Simulation summary

Crystal	Case	Functional	Remark	Result
substitutional Mg on an Al site near the amorphous Al2O3/amorphous InGa3Zn2O8 interface	0.0 Å into the amorphous InGa3Zn2O8 from interface 1, at a site bonded to 5 O	HSE	one site in one model; a metastable level; the glass itself may hold the carrier; this method missed its lab check; includes rebonding	ε_vert(0→-1) − E_VBM(a-InGa3Zn2O8) 2.57 eV; reorganisation energy released in charge state -1 after vertical charge transition from 0 1.82 eV; configuration-coordinate difference ΔQ between the 0 and -1 charge states 4.2 amu^½ Å
extra O atom at an interstitial site near the amorphous HfO2/amorphous InGa3Zn2O8 interface	0.4 Å into the amorphous InGa3Zn2O8 from interface 2, bonded to 1 Ga + 1 Hf + 1 O at charge 0, bonded to 1 Ga + 2 Hf + 1 Zn at charge -2	HSE	one site in one model; a metastable level; the glass itself may hold the carrier; this method missed its lab check; includes rebonding	ε_vert(-1→0) − E_VBM(a-InGa3Zn2O8) 0.09 eV; reorganisation energy released in charge state 0 after vertical charge transition from -1 2.18 eV; configuration-coordinate difference ΔQ between the 0 and -1 charge states 4.7 amu^½ Å